DFT results

Formula	Space group	System	Functional	Distance from Ti to its nearest atom (at the core, charge 0) [Å]	Löwdin charge of Ti (at the core, charge 0) [e]	Distance of its best site from the core's centre (charge 0) [Å]	Excess Voronoi volume of its best site in the clean core (charge 0) [%]
silicon	#227	Ti_Si at the extrinsic Frank partial, Burgers vector 1/3⟨111⟩, line along ⟨110⟩, fault plane (111), core structure: 5/7 ring, with every atom fourfold, one defect per 15.4 Å of line	DFT (r2SCAN)	2.45	0.80	1.8	5.0